1. dissociative attachment (e + CF → C⁻ + F, gas phase): r2SCAN-D4//ωB97X-D3(BJ) (remark: not checked against measurements) thermochemical reaction threshold ΔE(0 K) 4.26 eV
2. gas-phase dissociative electron attachment e⁻ + Nb(NtBu)Cl2 → NbCl2⁻ + NtBu: ωB97M-V//ωB97X-D3(BJ) (remark: not checked against measurements; far from the other functionals; a ground state's spin is unsure) thermochemical reaction threshold ΔE(0 K) 3.79 eV
3. electron-impact ion-pair formation of Ag⁺ and Br⁻ from gas-phase AgBr: PBE0-D3(BJ)//ωB97X-D3(BJ) (remark: not checked against measurements) thermochemical reaction threshold ΔE(0 K) 7.13 eV
4. gas-phase dissociative ionization e⁻ + HfCl(NMe2) → Hf(NMe2)⁺ + Cl + 2 e⁻: ωB97M-V//ωB97X-D3(BJ) (remark: not checked against measurements; the spin-orbit correction may lower a closed shell slightly too much) thermochemical reaction threshold ΔE(0 K) 11.13 eV